Within PET-OMAD-S (machine-learned potential), NaLiAsPN₄ (I-4) (+1.5% [001] uniaxial strain) is found to have a volume of 11.1 Å³/atom.

Within PBE, MnFe2Co4Ni5 (Pmm2) (-0.8% biaxial strain in the (001) plane) is found to have a longest distance from Ni to its first shell of neighbours of 2.539 Å and a strain normal to the (001) plane of 0.937 %.

Within PBE, PbSiO3 (Pm-3m) is found to have a shear modulus (Hill average) of 116.0 GPa, a Young's modulus (Hill average) of 291.4 GPa, an elastic constant C11 of 268.5 GPa, an elastic constant C12 of 164.8 GPa and an elastic constant C44 of 197.2 GPa. In experiments on PbSiO3 (amorphous), the Young's modulus is 44.08 GPa.

Ba3SrSi8 (R32) (+1.6% biaxial strain in the (11-20) plane, other dimensions held) was studied in PBEsol, where its mean distance to the nearest neighbour equals 2.730 Å, its shortest distance from Sr to its first shell of neighbours equals 3.291 Å and its longest distance from Sr to its first shell of neighbours equals 3.374 Å.

Within PBE, a sheet of CdSn5O6 is found to have a calculated band gap of 1.60 eV.

ZrSi₄C₅ (P3m1) was studied in PBEsol, where its formation energy equals -0.11 eV/atom.

Within PBE0, Zn₄SSe₂Te (P3m1) is found to have a calculated band gap of 2.04 eV.

WMo3S8 (P-6m2) (-2% biaxial strain in the (0001) plane) was studied in GFN1-xTB (tight binding) (remark: doubtful: it relaxed to a cell whose proportions differ from the given one's by over 8%), where its calculated smallest direct gap equals 1.124 eV.